W (space group Pm-3n), manganese diffusion by exchange with a vacancy, substituting for W, as a complex with a vacant W site by PBEsol on r²SCAN geometries -> magnetic moment of Mn (at the transition state) 0 μB
aqueous conversion of [Zr(C3H2O4)2(OH)(H2O)2]⁻ (pentagonal bipyramidal, singlet, ligand bound by 4 carboxyl O) to [Zr(C3H2O4)2(OH)(H2O)]⁻ (octahedral, singlet, ligand bound by 4 carboxyl O), balanced by liquid water; ligand, in any protonation state: malonate by ωB97M-V/SMD//B3LYP-D4 with no outer waters (remark: not checked against measurements) -> standard Gibbs energy change at 25 °C -1.3 kJ/mol
an O vacancy with added N near the interface of amorphous Al2O3 on amorphous InGa3Zn2O8, 0.4 Å into the amorphous Al2O3 from interface 2 by TASK (remark: one site in one model; the defect moves or rebonds away from this site; includes a wider rearrangement of the stack; an unsure charge correction; the same calculation in HSE06 missed its lab check) -> transition level above valence band of amorphous InGa3Zn2O8 (+5/+4) 0.92 eV
AlN(10-10) with one NH₂ on each surface Al atom and one H on each surface N atom, N atom (in C2H8AlN2; bonded to H, N and Al; accepting 2 H bonds from N, donating an H bond to N) of the adsorbed product of the step N-AlEt2* + N2H4 → N-AlEt(NHNH2)* + C2H6 (earlier: AlEt3 monomer binds at N-H and loses Et as C2H6), adsorption density 1.08 nm⁻² by r²SCAN+rVV10 (remark: the product may have lower forms) -> bond length N-H 1.02 Å, bond length N-N 1.45 Å, bond length N-Al 1.85 Å, shortest hydrogen-bond length from H to its acceptor (accepted from N) 2.06 Å, hydrogen-bond length from H to its acceptor (donated to N) 2.19 Å, height above the adsorbate-free surface's top heavy atom 0.9 Å
β-Si₃N₄, P_Si–Ge_Si complex, total magnetic moment 0 μB for q = -1 and 1 μB for q = -2, metastable configuration at q = -2 by HISS (remark: it has rearranged away from the named sites; one charge is never the lowest (negative U); such values missed their lab check) -> relaxation energy (charge -1, from the geometry of charge -2) 1.67 eV, Huang Rhys factor (charge -1, from the geometry of charge -2) 36, effective phonon energy (charge -1, along the -1/-2 configuration coordinate) 42 meV, effective phonon energy (charge -2, along the -1/-2 configuration coordinate) 41 meV, emission width at 0 K (hole capture at charge -2) 0.68 eV
subsurface interstitial F under the Al-terminated NiAl(100) surface, the most weakly bound atom of an adsorbed layer of 10.6 F atoms/nm² (7 per cell), with the others left on the surface, most stable site 2.15 to 4.3 Å deep by rev-vdW-DF2 -> height of F above the clean surface's top atoms -3.96 Å, distance from F to the nearest Al 1.85 Å, distance from F to the nearest Ni 2.23 Å, distance from F to the nearest other F of the layer 5.71 Å, Bader charge of F -1.00 e
Si (space group Fd-3m), interstitial Ca at the 90° Shockley partial, Burgers vector 1/6⟨112⟩, line along ⟨110⟩, glide plane (111), core structure: glide set, with the single-period reconstruction, one defect per 15.4 Å of line by HSE06 on r²SCAN geometries (remark: the same calculation in r2SCAN missed its lab check; the clean core has a lower form, which was corrected for) -> binding energy to the dislocation (positive if they attract, Fermi level 0.1 eV above the valence band) 2.04 eV, binding energy to the dislocation (positive if they attract, Fermi level 0.98 eV above the valence band) 2.17 eV
bare GaN(10-10), surface N atom (bonded to 3 Ga, and to Al of the adsorbate; 0.1 Å above the adsorbate-free surface's top heavy atom) beside reacted AlMe2(OiPr) (split into C4H10AlO (on Ga and N) and CH3 (on Ga)), coverage 1.01 per nm² by r²SCAN ΔSCF on r²SCAN+rVV10 geometries (remark: its lab check passed, but had no case like this; other products may be lower) -> core-level N 1s binding energy (from the vacuum level of the adsorbate-free surface, calibrated to one measured line) 401.97 eV, core-level N 1s binding-energy shift (relative to the substrate's own line) 0.18 eV, initial-state part of the N 1s shift (relative to the substrate's own line) 0.21 eV, final-state (screening) part of the N 1s shift (relative to the substrate's own line) -0.03 eV
freestanding (110)-oriented rutile TiO₂ (P42/mnm) film 6 cation layers thick, 2×1 cell, bare, 1 Zn on Ti sites and 1 O vacancy per 38 Å² cell, dopants in the outermost cation layer by r²SCAN on r²SCAN+rVV10 geometries (remark: the same calculation in r2SCAN+rVV10 missed its lab check) -> segregation energy from the film's middle (negative if favorable) -0.322 eV per Zn
As vacancy with added F near the interface of Al₂O₃ on cation-terminated In₀.₅Ga₀.₅As(001), 2.0 Å into the In₀.₅Ga₀.₅As from interface 1, its upper cation-terminated (001) face against Al₂O₃ by hybrid DFT (HSE06) (remark: one site in one model; not checked against measurements) -> binding energy (positive if bound) relative to a free F atom (charge +2 before and after) 5.47 eV
bare Cu(100), ordered monolayer of the thiol C7H8S (R-SH → RS* + ½ H2, R = benzyl), 3.94 molecules per nm², 2 per cell by optB88-vdW on rev-vdW-DF2 geometries (remark: not checked against measurements; noisy by about 0.05 eV) -> work function of the uncoated surface 4.83 eV
a 6-atom Mn cluster on Ti(0001), lowest form found, unreacted with the surface by RPBE (remark: the same calculation in r2SCAN+rVV10 missed its lab check; the slab's magnetism may be an artefact; a cluster changed between flat and heaped in this method; its magnetic state differs between methods) -> binding energy per atom against isolated adatoms (positive if bound) 0.19 eV, binding energy per atom against free atoms (positive if bound) 2.98 eV
a-In–Ga–Zn–O with cation ratio In:Ga:Zn = 1:4:1, O atom (bonded to 2 In and 1 Ga; 2.70 Å from the defect) at an O vacancy holding two H (charge 0; as two H on metals; the missing O was bonded to 3 Ga; nearest metals Ga at 2.1 Å, Ga at 2.3 Å, Ga at 2.9 Å, Zn at 3.0 Å and Ga at 3.2 Å) by DFT (r2SCAN) (remark: not checked against measurements; a learned potential made the glass; includes a lasting rearrangement of the glass; with the core hole its sign may differ) -> initial-state O 1s binding-energy shift (relative to its element's mean in the defect-free film) -0.02 eV, initial-state O 1s binding-energy shift (relative to the same atom without the defect) -0.15 eV
cubic diamond (C), Hᵢ–B_C complex, spin state with total moment 0 μB for defect charge 0 and 1 μB for defect charge -1 by HISS (remark: the pair isn't bound at some charges; this method missed its lab check) -> transition level above valence band (0/-1) 4.59 eV, transition level below conduction band (0/-1) 1.43 eV
biaxially strained GaAs(110) (+3.0% in plane, otherwise clean), reaction CH3* + H* → CH4(g) (recombinative desorption) at two bonded surface atoms (Ga-CH3 and As-H), 1.44 nm² surface cell by r²SCAN+rVV10 (remark: this method missed its lab check on barriers; a higher saddle may lie on the way) -> activation barrier 1.58 eV, reverse barrier (from the adsorbed products) 1.85 eV
ionization of [Sn(SO₄)(H₂O)₃] in water to its conjugate base [Sn(SO₄)(OH)(H₂O)₂]⁻ and H⁺, ligand, in any protonation state: sulfate by ωB97M-V/SMD//B3LYP-D4 with 12 explicit outer waters plus a DLPNO-CCSD(T) correction found without them (remark: the same calculation in ωB97M-V/SMD missed its lab check; the method's mean absolute error on like measurements is 1.9 log units) -> pKa at 25 °C 3.4
(0001) face of wurtzite-structure ZnO after hydroxylation, carrying 5.6 OH bridges per nm², surface O atom (bonded to Zn, and to B of the adsorbate; accepting an H bond from O; 0.5 Å above the adsorbate-free surface's top heavy atom) beside intact adsorbed BCl3, adsorption density 0.92 nm⁻² by r²SCAN+rVV10 (remark: the slab has an unscreened polarization field; at best metastable, as a reacted form is lower; a bond of the surface opens) -> bond length O-Zn 1.97 Å, bond length O-B (to the adsorbate) 1.35 Å, hydrogen-bond length from H to its acceptor (accepted from O) 1.43 Å
a-In–Ga–Zn–O with cation ratio In:Ga:Zn = 2:1:3, Zn atom (bonded to 4 O; 2.63 Å from the defect) at interstitial H (charge -1; as a hydroxyl; nearest metals Zn at 2.5 Å, Zn at 2.6 Å, Zn at 2.6 Å, Ga at 2.7 Å and In at 2.7 Å) by DFT (r2SCAN) (remark: not checked against measurements; a learned potential made the glass; it may ionize in a larger cell; metals trap two of the electrons, and in HSE06 such forms are almost never as stable as charge +1; without the cell's charged background, about 0.2 eV higher per unit of positive charge; with the core hole its sign may differ) -> initial-state Zn 1s binding-energy shift (relative to its element's mean in the defect-free film) 0.01 eV, initial-state Zn 1s binding-energy shift (relative to the same atom without the defect) 0.12 eV
conversion of adsorbed NH₃ and adsorbed oxygen into adsorbed NH₂ and adsorbed OH on Al/Ru-terminated RuAl(110) by rev-vdW-DF2 (remark: not checked against measurements) -> reaction energy (each species adsorbed separately) 0.40 eV
A-type La₂O₃, Hᵢ–Al_La complex, charge -1, atom: O with 5 La at 2.41 to 2.87 Å, 3.6 Å from the defect by DFT (r2SCAN) -> Bader charge of O (ground state) -1.41 e, change in the Bader charge of O (from the perfect crystal) 0.03 e
gas-phase dissociative ionization e⁻ + AlMe(NiPr2) → Al(NiPr2) + CH3⁺ + 2 e⁻ by CCSD(T)//ωB97X-D3(BJ) (remark: not checked against measurements) -> thermochemical threshold energy at 0 K 11.42 eV
rutile GeO₂ (space group P4₂/mnm), Bᵢ center, +3 charge state, excluding phonon scattering by free carriers, isotropic average by PBEsol (partly with r²SCAN force constants) + T-matrix and Boltzmann transport (remark: the same calculation in r2SCAN missed its lab check on dopants that give free carriers; the defect's scattering is probably a little low) -> threshold defect concentration (lowering the lattice thermal conductivity at 300 K by 10%) 2.5e+19 cm⁻³, threshold defect concentration (lowering the lattice thermal conductivity at 300 K by 50%) 3.5e+20 cm⁻³
non-crystalline Ga-Zn oxide of metal composition Ga:Zn = 5:1, O atom (neighbours Ga at 1.86 Å (which has 4 O), Ga at 1.89 Å (4 O), Ga at 1.98 Å (4 O); 1.81 Å from the defect) at an O vacancy (charge +2; the missing O was bonded to 3 Ga; nearest metals Ga at 1.8 Å, Ga at 2.4 Å, Ga at 2.6 Å, Ga at 2.9 Å and Ga at 3.3 Å) by HSE06 ΔSCF on r²SCAN geometries (remark: not checked against measurements; a learned potential made the glass; includes a lasting rearrangement of the glass; without the cell's charged background, about 0.2 eV higher per unit of positive charge) -> core-level O 1s binding-energy shift (relative to its element's mean in the defect-free film) 0.66 eV
step H₂O* → OH* + H* on DMBD-precovered Ru(0001) (1.3 DMBD/nm²), 1.59 nm² cell, dmbd: 2,3-dimethylbutadiene by rev-vdW-DF2 (remark: this method missed its lab check on clean surfaces' barriers; any barrier to entering the layer is left out) -> energy of the transition state relative to the gas-phase reactant 0.10 eV
gas-phase oxidative addition Ru(acac)2(CO) + HI → RuH(acac)2I(CO), acac: acetylacetonate by transition-state theory with Eckart tunneling on ωB97M-V//ωB97X-D3(BJ) (remark: this method missed its lab check on rates; may be far slower at low pressure) -> log10 of the rate constant in cm³ molecule⁻¹ s⁻¹ (100 °C, high-pressure limit) -17.4, log10 of the rate constant in cm³ molecule⁻¹ s⁻¹ (200 °C, high-pressure limit) -16.6, log10 of the rate constant in cm³ molecule⁻¹ s⁻¹ (300 °C, high-pressure limit) -16.1, log10 of the rate constant in cm³ molecule⁻¹ s⁻¹ (400 °C, high-pressure limit) -15.7
gas-phase EtCp protonolysis (EtCp)Rh(CO)2 + PH₃ → Rh(PH₂)(CO)₂ + EtCpH, EtCpH: 1-ethylcyclopentadiene by ωB97X-D3(BJ) -> Rh-P distance (new bond in the first product) 2.27 Å, Rh-P Mayer bond order (new bond in the first product) 0.99, Hirshfeld charge on the Rh in the first product 0.16 e, H-C distance (new bond in the second product) 1.11 Å, H-C Mayer bond order (new bond in the second product) 0.92
amorphous Y2O3, one Ar atom, at one cell's bottleneck, centred 1.69 Å from the nearest atom of the undisturbed glass, closest contact Ar to O 2.68 Å, at the transition state by r²SCAN+rVV10 (remark: a learned potential made the glass; bonds of the glass change; what the saddle joins is unconfirmed; a lower path may be missing; the top is approximate, as no saddle converged) -> harmonic wavenumber of the guest with the glass held still (highest mode) 290 cm-1, harmonic wavenumber of the guest with the glass held still (2nd highest mode) 190 cm-1
gaseous HfOBr, name: bromooxohafnium by binary-encounter-Bethe (BEB) theory on G0W0 levels//ωB97X-D3(BJ) (remark: not checked against measurements) -> electron-impact ionization rate coefficient (Maxwellian electrons, kT = 2 eV) 6.1e-16 m³/s, electron-impact ionization rate coefficient (Maxwellian electrons, kT = 3 eV) 4e-15 m³/s, electron-impact ionization rate coefficient (Maxwellian electrons, kT = 5 eV) 2.1e-14 m³/s, electron-impact ionization rate coefficient (Maxwellian electrons, kT = 10 eV) 9.2e-14 m³/s
adlayer of OH on Al-terminated D023-ZrAl₃(110), surface cell area 1.47 nm² by rev-vdW-DF2 (remark: the surface itself rearranges; at best metastable in rev-vdW-DF2; lies above a mixture of thinner and denser layers in rev-vdW-DF2; may be far too high, as forms that rebuild the surface were set aside) -> work function (18.4 per nm²) 2.44 eV
amorphous In-Ga oxide (In:Ga = 1:2), O atom (bonded to 1 In and 2 Ga; 2.71 Å from the defect) at an O vacancy holding one H (charge +1; as H on metal; the missing O was bonded to 3 Ga; nearest metals Ga at 1.6 Å, Ga at 2.8 Å, Ga at 2.9 Å, In at 3.1 Å and Ga at 3.5 Å) by HSE06 on r²SCAN geometries (remark: such values missed their lab check; a learned potential made the glass) -> quadrupole coupling C_Q of ¹⁷O 4.62 MHz
beta-Ga₂O₃, Nb_Ga center, octahedral Ga site, charge state +1, 1 unpaired electron by HSE06 (partly with r²SCAN force constants) + T-matrix (remark: not checked against measurements; the defect's scattering is probably a little low; a charged defect's resonance can depend on the cell's size; leaves out scattering by the defect's spin or reorientation) -> lowest resonant phonon-scattering frequency (sharp or broad, from the scattering phase shifts) 3.2 THz
(101) surface of α-cristobalite SiO₂ with 4.9 Q³ silanols/nm², band of the umbrella of CH3 bonded to C (mixed with the wag of CH2 bonded to C and O; 3 modes per cell) at the reacting site after the step O-H* + Hf(OEt)4 → O-Hf(OEt)3* + EtOH, cell area 1.6 nm² by rev-vdW-DF2 (remark: such values missed their lab check in r2SCAN+rVV10; the product may have lower forms) -> harmonic wavenumber (intensity-weighted mean) 1342 cm-1